First-principles data

DD-RSH-CAM predicts that H2O2SSeY2 [Pm] has a calculated band gap of 4.6 eV.